phosphorus diffusion along the (10-13)[1-210] symmetric tilt grain boundary in hexagonal close-packed ruthenium / r²SCAN (remark: this method missed its lab check) / activation energy for diffusion along [1-210] (including any defect formation energy) 2.81 eV / activation energy for diffusion along [30-3-2] (including any defect formation energy) 4.02 eV / change in diffusion activation energy from bulk to boundary (direction of lowest activation energy) -0.81 eV / Ea,gb(min) − Ea,bulk + ΔE_seg -1.92 eV
intergranular diffusion of Ru along the Σ5 (310)[001] symmetrical tilt boundary in fcc Rh / RPBE (remark: the same calculation in r2SCAN missed its lab check) / activation energy for diffusion along [001] (including any defect formation energy) 1.35 eV